crystal  space group  system  functional  remark  ²⁹Si a_iso [MHz]  anisotropic ²⁹Si hyperfine constant b (A∥ = a + 2b) [MHz]
Si-I  -  nearest-neighbor As_Si–N_i pair, charge +1, spin 1/2, about C1 symmetry, nucleus: Si with 4 Si at 2.33 to 2.36 Å, 3.72 Å from the atom with the most spin, the higher in isotropic coupling's size of 2 such  PBEsol on HSE06 geometries  this charge is never the stable one; the isotropic part lacks core polarization  -17.4  -3.22
4H-SiC  -  nearest-neighbor O_C–O_i pair, 4H polytype, charge +1, spin 1/2, on the hexagonal site of C, about Cs symmetry, nucleus: Si with 3 C at 1.87 to 1.89 Å, with the most spin  r2SCAN on HSE06 geometries  this charge is never the stable one; the isotropic part lacks core polarization  -524  -60.9
quartz (SiO2)  P3_221  point defect Fe_Si, charge +1, spin 3/2, about C2 symmetry, nucleus: Si with 4 O at 1.60 to 1.69 Å, 3.13 Å from the atom with the most spin, mean of 2 alike  HSE06 hybrid DFT  the isotropic part lacks core polarization  -6.42  -0.88
beta-Si3N4  P6_3/m  point defect Ta_i, charge 0, spin 1/2, about S6 symmetry, nucleus: Si with 4 N at 1.73 to 1.74 Å, 5.76 Å from the atom with the most spin, mean of 6 alike  PBEsol on HSE06 geometries  the isotropic part lacks core polarization  0.75  -0.09